Calculated properties

Q: What does r²SCAN give for interstitial N at the Σ3 (112)[1-10] symmetric tilt grain boundary in CsCl-type NiAl (1.24 solute atoms per nm²) (remark: not checked against measurements)?
A: The lowest segregation energy relative to the same kind of site in bulk NiAl (negative if bound) is -0.69 eV.